Computed values

According to ωB97M-V/C-PCM//B3LYP-D4, the aqueous cleavage of the Si-O bond of SiF3-OAl(OH)3⁻ (a cluster model of a silicate of Al) by HF with H3O⁺ (3 further explicit waters, etchant at 1 mol/L, its parts already together, associative path) (remark: this method missed its lab check; the metal has fewer neighbors than in many solids, so may react far more easily than its film; the metal may hold too few waters; forms with a further bridge, which can be much lower, were left out) has a free energy of activation ΔG_act (25 °C, max. rise from reactants or any prior minimum) of 39.6 kJ/mol and a log10 of the pseudo-first-order Eyring rate constant per bond in s⁻¹ at 25 °C and 1 mol/L preassociated etchant of 5.8.
According to LC-ωPBE-D3(BJ)/SMD//B3LYP-D4, the aqueous cleavage of the Si-O bond of Si(OH)3-OH by water (helped by F⁻) (3 additional explicit water molecules, 1 M etchant, associative mechanism) (remark: this method missed its lab check) has a free energy of activation ΔG_act (25 °C, max. rise from reactants or any prior minimum) of 82.0 kJ/mol and a common logarithm of the transition-state theory (TST) rate per bond per second in 1 molar etchant at 25 °C of -1.6.
At the ωB97M-V/SMD//B3LYP-D4 level, the aqueous cleavage of the Si-O bond of Si(OH)3-OSO2OH (a cluster model of SiO2 in sulfuric acid) by H3PO4 with H3O⁺ (associative route in 1 M pre-associated etchant with 3 extra explicit solvent waters) (remark: this method missed its lab check) shows a free energy of activation ΔG_act (25 °C, max. rise from reactants or any prior minimum) of 41.3 kJ/mol and a log10 of the pseudo-first-order Eyring rate constant per bond in s⁻¹ at 25 °C and 1 mol/L preassociated etchant of 5.6.
According to LC-ωPBE-D3(BJ)/SMD//B3LYP-D4, the breaking of the Al-Sb bond in a cluster model of AlSb, AlCl2(H2O)-SbH2, on reaction with HF in the aqueous phase (3 added explicit waters, c(etchant) = 1 mol/L, via initial addition of the new group to the metal) (remark: this method missed its lab check; the metal has fewer neighbors than in many solids, so may react far more easily than its film; the metal may hold too few waters; ωB97M-V's barriers on metals are below measured ones) has a free energy of activation ΔG_act (25 °C, max. rise from reactants or any prior minimum) of 40.6 kJ/mol and a common logarithm of the transition-state theory (TST) rate per bond per second in 1 molar etchant at 25 °C of 5.7.
At the LC-ωPBE-D3(BJ)/SMD//B3LYP-D4 level, the aqueous oxidation of the Ga-P bond of Ga(OH)2(H2O)-PH2 (a cluster model of GaP) by H2O2 (no further explicit waters, etchant at 1 mol/L, multistep oxidation) (remark: this method missed its lab check; B3LYP-D4 and ωB97M-V disagree, so the saddle may be misplaced; the metal has fewer neighbors than in many solids, so may react far more easily than its film; the metal may hold too few waters; ωB97M-V's barriers on metals are below measured ones) shows a free energy of activation ΔG_act (25 °C, max. rise from reactants or any prior minimum) of 117.0 kJ/mol and a common logarithm of the transition-state theory (TST) rate per bond per second in 1 molar etchant at 25 °C of -7.7.
At the ωB97M-V/SMD//B3LYP-D4 level, the aqueous oxidation of the Si-H bond of Si(OSiH3)(SiH3)2-H (a cluster model of silicon's native oxide) by peracetic acid with HF (3 additional explicit waters, 1 M preassociated etchant, alternative (not the lowest) path, one-step oxidation) (remark: this method missed its lab check; probably too high, as this functional overestimates saddles with a long O-O bond) shows a free energy of activation ΔG_act (25 °C, max. rise from reactants or any prior minimum) of 151.7 kJ/mol.
According to ωB97M-V/SMD//B3LYP-D4, W-N bond breaking by aqueous HF etchant on surface-oxidized W nitride (surface cluster model WO2(OH)-NHWO2OH) (3 added explicit waters, c(etchant) = 1 mol/L, via initial addition of the new group to the metal) (remark: this method missed its lab check; the metal has fewer neighbors than in many solids, so may react far more easily than its film; the metal may hold too few waters; ωB97M-V's barriers on metals are below measured ones; forms with a further bridge, which can be much lower, were left out) has a free energy of activation ΔG_act (25 °C, max. rise from reactants or any prior minimum) of 8.0 kJ/mol and a common logarithm of the transition-state theory (TST) rate per bond per second in 1 molar etchant at 25 °C of 11.4.
At the PBE0-D3(BJ)/SMD//B3LYP-D4 level, the aqueous oxidation of the Ge-Ge bond of Ge(GeH3)3-GeH3 (a cluster model of germanium) by H2O2 with HF (3 further explicit waters, etchant at 1 mol/L, its parts already together, one-step oxidation) (remark: this method missed its lab check; B3LYP-D4 and ωB97M-V disagree, so the saddle may be misplaced; ωB97M-V's barriers for Ge and SiGe are far above those from measured etch rates) shows a free energy of activation ΔG_act (25 °C, max. rise from reactants or any prior minimum) of 141.7 kJ/mol and a log10 of the pseudo-first-order Eyring rate constant per bond in s⁻¹ at 25 °C and 1 mol/L preassociated etchant of -12.0.
At the ωB97M-V/C-PCM//B3LYP-D4 level, Si–N bond cleavage in the silicon nitride cluster model Si(NHSiH3)(OH)2-NHSiH3 by two HF molecules in aqueous solution (explicit solvation by 3 extra waters, 1 molar etchant in preassociated form, associative channel, distinct from the lowest channel identified) (remark: this method missed its lab check; ωB97M-V's Si-N barriers are far below those from measured etch rates) shows a free energy of activation ΔG_act (25 °C, max. rise from reactants or any prior minimum) of 51.6 kJ/mol.
According to r2SCAN-D4/SMD//B3LYP-D4, HF-induced Ti–O bond scission in Ti(OSiH3)2(OH)-OSiH3 (a cluster representing titanium silicate) in water (3 added explicit waters, c(etchant) = 1 mol/L, via initial addition of the new group to the metal) (remark: this method missed its lab check; the metal has fewer neighbors than in many solids, so may react far more easily than its film; the metal may hold too few waters; ωB97M-V's barriers on metals are below measured ones; forms with a further bridge, which can be much lower, were left out) has a free energy of activation ΔG_act (25 °C, max. rise from reactants or any prior minimum) of 45.9 kJ/mol and a common logarithm of the transition-state theory (TST) rate per bond per second in 1 molar etchant at 25 °C of 4.7.
At the ωB97M-V/C-PCM//B3LYP-D4 level, the oxidative attack of ClO⁻ on the Si–Si bond of the SiH2F–SiH3 cluster model of Si in water (3 additional explicit water molecules, 1 M etchant, stepwise oxidation) (remark: this method missed its lab check; rough, as its top isn't a saddle; only the oxidant's O transfer was searched, and its Cl transfer may be much faster) shows a free energy of activation ΔG_act (25 °C, max. rise from reactants or any prior minimum) of 37.3 kJ/mol and a common logarithm of the transition-state theory (TST) rate per bond per second in 1 molar etchant at 25 °C of 6.3.
According to ωB97M-V/C-PCM//B3LYP-D4, Si–N bond scission by aqueous HF/HCl in the SiN_x model cluster Si(OH)2F-NHSiH3 (associative route in 1 M pre-associated etchant with 3 extra explicit solvent waters) (remark: this method missed its lab check; ωB97M-V's Si-N barriers are far below those from measured etch rates) has a free energy of activation ΔG_act (25 °C, max. rise from reactants or any prior minimum) of 29.8 kJ/mol and a log10 of the pseudo-first-order Eyring rate constant per bond in s⁻¹ at 25 °C and 1 mol/L preassociated etchant of 7.6.